DFT-r2SCAN gives rhombohedral Al5P2As2Bi in R3m (-1.5% biaxial strain in the (0001) plane, other dimensions held) a calculated E_g of 0.0 eV.

DFT-HSE06 predicts that tetragonal Sr2CuZnO4 in P4/mmm has a calculated E_g of 0.0 eV.

DFT-HSE06 predicts that rhombohedral In3AlN2As2 in R3m has a calculated E_g of 0.0 eV.

DFT-HSE06 predicts that pyrite-type RuS2 in Pa-3 has a calculated E_g of 1.8 eV. As measured, RuS2 (Pa-3) has a band gap of 1.4 eV.

DFT-r2SCAN predicts that tetragonal W2GeSi3 in P4/nmm has a calculated E_g of 0.0 eV.

DFT-PBEsol predicts that tetragonal ScAl2N3 in I-4m2 has a calculated E_g of 2.4 eV.

BEEF-vdW gives hexagonal HfSeTe in P63mc a calculated E_g of 0.0 eV.

PBEsol+DMFT gives tetragonal Zr2NbAu in P4/mmm a calculated E_g of 0.0 eV.

DFT-HSE06 gives hexagonal LuCuO2 in P63/mmc a calculated E_g of 3.9 eV.

optB88-vdW gives tetragonal RbAg2CuS2 in I4/mmm (on the lattice of RbNa2CuS2) a calculated E_g of 0.2 eV.

mBJ gives cubic BaSrMnWO6 in F-43m a calculated E_g of 1.6 eV.

DFT-HSE06 gives cubic SrHg in Pm-3m a calculated E_g of 0.0 eV.